Calculated properties

* BaY2Ag3 (110) (P4/mmm), film thickness 5.2 Å: LDA (remark: doubtful) density of states within about 0.2 eV of the Fermi energy 0.962 states/eV per atom
* YMnFeGe2, (100)-oriented film, approx. thickness 8 Å, Cu instead of the outermost Mn: PBEsol density of states within about 0.2 eV of the Fermi energy 0.786 states/eV per atom, spin polarization near EF -14.54 %, max. atomic spin moment ms 1.906 μB
* Ba3Ca (P-6m2), (11-20) surface, 6.3 Å film: PBEsol (remark: doubtful: a label or description may not fit the structure that was computed) density of states within about 0.2 eV of the Fermi energy 1.638 states/eV per atom
* La8Zn (I4/mmm): r²SCAN+SOC density of states within about 0.2 eV of the Fermi energy 1.390 states/eV per atom
* CaAuCuGe2 (I-4m2): LDA density of states within about 0.2 eV of the Fermi energy 0.305 states/eV per atom
* VRu, (110)-oriented film, ~8 Å thick: PBEsol density of states within about 0.2 eV of the Fermi energy 1.087 states/eV per atom
* AuAgIn4 (101) (P4/mmm), film thickness 11.3 Å: r2SCAN density of states within about 0.2 eV of the Fermi energy 0.456 states/eV per atom
* CuAs2Se (P3m1), 2D sheet, 1L nanosheet: r2SCAN density of states within about 0.2 eV of the Fermi energy 0.466 states/eV per atom
* Fr3As (0001) (P6_3/mmc), film thickness 17.0 Å: r2SCAN density of states within about 0.2 eV of the Fermi energy 0.683 states/eV per atom
* HfAgZn, (10-10)-oriented film, ~13 Å thick, indexed on the ordered crystal's axes: BEEF-vdW density of states within about 0.2 eV of the Fermi energy 0.778 states/eV per atom
* YbPb3, (111)-oriented film, approx. thickness 8 Å, Sn instead of the outermost Pb: r2SCAN density of states within about 0.2 eV of the Fermi energy 0.785 states/eV per atom
* PtCuAl (110) (F-43m), film thickness 6.1 Å: optB88-vdW density of states within about 0.2 eV of the Fermi energy 0.311 states/eV per atom
* LaTiPt2Zn (100) (I-4m2), film thickness 4.0 Å: r2SCAN density of states within about 0.2 eV of the Fermi energy 1.094 states/eV per atom
* Mn2Ag2AsS6 (110) (C2/m), film thickness 15.2 Å: r2SCAN (remark: not the ground state) density of states within about 0.2 eV of the Fermi energy 0.275 states/eV per atom, spin polarization near EF 71.01 %, max. atomic spin moment ms 3.763 μB
* Mg3PtPd2Ga3 (10-10) (P-62m), film thickness 18.0 Å: r2SCAN density of states within about 0.2 eV of the Fermi energy 0.355 states/eV per atom
* TiPd2Au4 (C2/m): BLYP density of states within about 0.2 eV of the Fermi energy 0.506 states/eV per atom
* CaAg2ZnF8 (010) (C2/m), film thickness 3.4 Å: LDA density of states within about 0.2 eV of the Fermi energy 0.675 states/eV per atom
* ZnAl (P4/nmm): HISS (remark: doubtful) density of states within about 0.2 eV of the Fermi energy 0.226 states/eV per atom, average band velocity magnitude at EF 13.64 10⁵ m/s
* TiZn3 (0001) (P6_3/mmc), film thickness 6.4 Å: r2SCAN density of states within about 0.2 eV of the Fermi energy 0.864 states/eV per atom
* Ta3TiVC5 (110) (I4mm), film thickness 8.7 Å: r2SCAN density of states within about 0.2 eV of the Fermi energy 0.375 states/eV per atom
* LiCaSn (P-6m2), (11-20) surface, 4.9 Å film: PBEsol density of states within about 0.2 eV of the Fermi energy 0.489 states/eV per atom
* UAu2Al2 (110) (Cmme), film thickness 8.5 Å: PBEsol (remark: not the ground state) density of states within about 0.2 eV of the Fermi energy 1.926 states/eV per atom, spin polarization near EF 66.11 %
* UPAs (P4/nmm), (100) surface, 9.5 Å film: PBEsol density of states within about 0.2 eV of the Fermi energy 1.633 states/eV per atom, spin polarization near EF 73.22 %, max. atomic spin moment ms 1.759 μB
* Co2Pd2Ni5 (C2/m), (100) surface, 10.2 Å film: HSE06 density of states within about 0.2 eV of the Fermi energy 0.238 states/eV per atom, spin polarization near EF -14.05 %, max. atomic spin moment ms 2.506 μB
* YPt2Sn (10-10) (P6_3/mmc), film thickness 7.8 Å: HSE06 density of states within about 0.2 eV of the Fermi energy 0.548 states/eV per atom
* YMnSiN, (100) film, about 7 Å thick (on the ordered crystal's own axes), with Fe for the outermost Mn: LDA density of states within about 0.2 eV of the Fermi energy 0.504 states/eV per atom, spin polarization near EF -25.74 %, max. atomic spin moment ms 1.895 μB
* Ti2NbCN2 (I4/mmm), (110) surface, 8.6 Å film: r²SCAN+D3(BJ)-ATM density of states within about 0.2 eV of the Fermi energy 0.426 states/eV per atom
* Sr2Ag3In6 (10-10) (P-62m), film thickness 21.9 Å: AM05 (remark: doubtful) density of states within about 0.2 eV of the Fermi energy 0.384 states/eV per atom
* fcc Pd (311), film thickness 10.5 Å: PBEsol density of states within about 0.2 eV of the Fermi energy 2.185 states/eV per atom
* AuNiSb (110) (F-43m), film thickness 4.2 Å: HSE06 density of states within about 0.2 eV of the Fermi energy 0.531 states/eV per atom
* LaFe (R-3m), (11-20) surface, 7.9 Å film: r2SCAN density of states within about 0.2 eV of the Fermi energy 0.884 states/eV per atom, spin polarization near EF -18.66 %, max. atomic spin moment ms 2.687 μB
* YCr6Ge6 (10-11) (P6/mmm), film thickness 11.6 Å: PBEsol density of states within about 0.2 eV of the Fermi energy 0.792 states/eV per atom